Simulation summary

crystal, symmetry, case, theory, remark, photon energy at which the absorption coefficient reaches 1 μm⁻¹ [eV]
Ca₇Sr₄Li₂Si₄S₁₄, "P3̄m1, no. 164", -, "r²SCAN+rVV10 with independent particles and HSE06's gap, where absorption reaches 1 per μm", -, 1.45
Ge11S14, Amm2, -, "r²SCAN+D4 with independent particles and HSE06's gap, where absorption reaches 1 per μm", "by direct transitions alone, 0.16 eV above the indirect gap", 1.78
GaGe₂AsH₂Cl₂, "P3m1, no. 156", -, "r²SCAN with independent particles and HSE06's gap, where absorption reaches 1 per μm", -, 1.64
Ti₇La₄Pb₄O₂₄, "P3, no. 143", "gap: own, wavelength: 775, thickness: 500", "r²SCAN with independent particles and r²SCANh's gap, where absorption reaches 1 per μm", -, 3.49